First-principles data

| crystal | space group | case | functional | remark | E − E(Pm3̄m) [meV/atom] |
|---|---|---|---|---|---|
| CsPbCl3 | Amm2 | - | PET-OMat-S (machine-learned potential) | - | -11.45 |
| NaNbO3 | R3c | - | TPSS | doubtful: it includes the strain energy of another functional's geometry | -24.40 |
| tetragonal TiPbO₃ | - | - | PBEsol0 | doubtful: it includes the strain energy of another functional's geometry | -23.42 |
| S | P3₁21, trigonal | - | DFT-LDA | doubtful: it includes the strain energy of another functional's geometry | -290.9 |
| gray As | R3̄m, rhombohedral | - | CHGNet 0.3.0 (machine-learned potential) | doubtful: it includes the strain energy of another functional's geometry | -78.96 |
| WInO₃ | Pm3̄m, cubic | relaxed from R3̄c | PET-OMat-S (machine-learned potential) | - | -0.63 |
| KNbO3 | Amm2 | - | DFT (PBEsol) | - | -5.60 |
| tetragonal perovskite SnSrO₃ | - | - | PBEsol+D3(BJ) | - | -42.29 |
| cubic ZrPbO₃ | - | Pmmm initial structure | DFT (PBE) | - | 0.00 |
| body-centered cubic Sn | - | - | DFT (PBEsol) | doubtful | -35.83 |
| ZrSrO₃ | Imma, orthorhombic | - | PW91 | doubtful: it includes the strain energy of another functional's geometry | -37.95 |
| AlYO₃ | R3̄c, rhombohedral | - | DFT (PBE) | doubtful: it includes the strain energy of another functional's geometry | -103.7 |
| T-phase NbAgO₃ | - | - | SCAN | doubtful: it includes the strain energy of another functional's geometry | -26.51 |
| CdRbBr₃ | P6₃/mmc, hexagonal | - | WC | doubtful: it includes the strain energy of another functional's geometry | -27.16 |
| HfPbO₃ | P4mm, tetragonal | - | DFT (PBEsol) | - | -23.76 |
| RbAgF3 | Pm-3m | started as Cmmm | WC | doubtful: it includes the strain energy of another functional's geometry | 0.29 |
| Si | Cmcm, orthorhombic | - | rev-vdW-DF2 | - | -0.86 |
| zinc-blende PbSe | - | - | PET-MAD-S 1.6 (machine-learned potential) | doubtful: it includes the strain energy of another functional's geometry | -16.37 |
| Na₃SI | R3m, rhombohedral | - | HSE06 hybrid DFT | doubtful: it includes the strain energy of another functional's geometry | -0.04 |
| cubic ReO3 | Pm-3m | started as R-3c | DFT-LDA | - | -4.14 |
| delta-CsPbI3 | Pnma | - | rSCAN | doubtful: it includes the strain energy of another functional's geometry | -40.20 |
| cubic perovskite BaGeO₃ | - | relaxed from C2/m | rigid-ion Morse (force field) | - | 0.00 |
| RbF | F4̄3m, cubic | - | RPBE | - | -76.98 |
| Sb | R3̄m, rhombohedral | relaxed from P21/m | DFT-LDA | doubtful: it includes the strain energy of another functional's geometry | 9.68 |
| TiSrO₃ | Amm2, orthorhombic | - | DFT (PBE) | - | -1.35 |
| NbLiO₃ | Pnma, orthorhombic | - | DFT-LDA | doubtful: it includes the strain energy of another functional's geometry | -161.2 |